Calculated properties

With r2SCAN+rVV10, we obtain for K3YBi2Te6 [C2/m] an atomic volume of 36.0 Å3/atom.

Calculations on HfRuGa5 [P4/mmm] with r2SCAN yield a formation energy from the elements of -0.40 eV atom⁻¹.

Calculations on monoclinic C1 Li2 O7 P1 Sb1 [P21/m, no. 11] with r2SCAN yield a mean Bader effective charge Q_B of Li of 0.92 e, a mean Bader effective charge Q_B of Sb of 2.03 e, a mean Bader effective charge Q_B of C of 2.35 e, a mean Bader effective charge Q_B of P of 3.87 e and a mean Bader effective charge Q_B of O of -1.44 e.

Calculations on monoclinic Cr1 Hf1 Zn11 [C2/m, no. 12] with r2SCAN yield a maximum sphere-projected spin moment of 3.22 μB.

With r2SCAN+rVV10, we obtain for trigonal Sc4 Te9 Y2 [P-3c1, no. 165] a V_zz at the Y nucleus of -0.56 ×10²¹ V/m² and a η_Q(Y) of 0.00.

With r2SCAN+rVV10, we obtain for tetragonal Co1 Cs1 Li1 Se2 [I-4m2, no. 119] a net magnetization of 0.00 μ_B/atom.

With r2SCAN, we obtain for Ba2PdPt [P21/m] a Fermi-level density of states g(E_F) in the presence of SOC of 0.13 per eV per atom.

With r2SCAN+rVV10, we obtain for CsCeHgTe3 [Cmcm] a mean Bader effective charge Q_B of Cs of 0.78 e, a mean Bader effective charge Q_B of Ce of 1.71 e, a mean Bader effective charge Q_B of Hg of 0.02 e and a mean Bader effective charge Q_B of Te of -0.84 e.

Calculations on La2SnSb [Cmcm] with r2SCAN+rVV10 yield an optical absorption per unit volume of a small spherical particle in water between 400 and 700 nm of 13 μm²/μm³ and an optical absorption per unit volume of a small spherical particle in water between 700 and 1350 nm of 5.6 μm²/μm³.

Calculations on tetragonal Cl4 Fe1 H4 N1 [I41/a, no. 88] with r2SCAN+U+rVV10 yield a formation energy from the elements of -0.84 eV atom⁻¹.

With r2SCAN, we obtain for InNbO4 [P2/c] an electron DOS mass m_de of 3.0 m0, an effective conduction band density of states (300 K) of 1.3e+20 per cm³, a CB1–CB2 separation of 0.07 eV, a m_h* of 2.7 m0, a density of states effective mass of holes of 4.2 m0 and an effective density of states for holes at T = 300 K of 2.2e+20 per cm³.

With r2SCAN, we obtain for orthorhombic Au2 Cu1 La3 [Cmmm, no. 65] a shear modulus of 20.6 GPa, a Young's modulus of 55.9 GPa, a transverse contraction ratio of 0.36, a density of 9.27 g/cm³, a modulus of hydrostatic compression of 65.0 GPa and a Ranganathan–Ostoja-Starzewski anisotropy index of 0.00.